We ran r²SCAN+rVV10 on the reaction Al* + 3 F* + SiH4(g) → Al vacancy + AlHF2(g) + SiH3F(g) at a top Al atom (originally bonded to 2 O and 2 F) on amorphous Al2O3 with 7.2 F per nm² (1.11 nm² cell) (remark: this method missed its lab check on which materials etch; one patch of a glass that a learned potential made; the surface is metastable, as it has a lower form) and found that its overall reaction energy per removed atom is 3.79 eV.
When the reaction Al* + 3 F* + 2 H2(g) → Al vacancy + AlH2F(g) + 2 HF(g) at a top Al atom (originally bonded to 5 F) on α-AlF3(01-12) (CN = 5 site) (surface area of 1.92 nm² per cell) is calculated with RPBE//r²SCAN+rVV10 (remark: r2SCAN+rVV10 missed its lab check on which materials etch), the overall reaction energy per removed atom is 6.32 eV.
When the reaction Hf* + 4 F* + 2 Si(CH3)3(OCH3)(g) → Hf vacancy + HfF2(OCH3)2(g) + 2 SiF(CH3)3(g) at a top Hf atom (originally bonded to 5 F and 1 O) on F-covered amorphous HfO2 (6.7 F atoms/nm²) (surface area of 1.19 nm² per cell) is calculated with r²SCAN+rVV10 (remark: this method missed its lab check on which materials etch; one patch of a glass that a learned potential made; the surface is metastable, as it has a lower form), the overall reaction energy per removed atom is 4.03 eV.
When the reaction Hf* + 4 F* + 2 SiBr4(g) → Hf vacancy + HfF2Br2(g) + 2 SiFBr3(g) at a top Hf atom (originally bonded to 6 F) on amorphous HfF4 model (surface area of 1.39 nm² per cell) is calculated with HSE06-D3(BJ)//r²SCAN+rVV10 (remark: r2SCAN+rVV10 missed its lab check on which materials etch; one site of one small amorphous model), the overall reaction energy per removed atom is 2.13 eV.
We ran HSE06-D3(BJ)//r²SCAN+rVV10 on the reaction Hf* + 4 F* + 4 C2H6(g) → Hf vacancy + Hf(C2H5)4(g) + 4 HF(g) at a top Hf atom (originally bonded to 6 F) on HfF4(100) (surface area of 1.52 nm² per cell) (remark: r2SCAN+rVV10 missed its lab check on which materials etch) and found that its overall reaction energy per removed atom is 12.91 eV.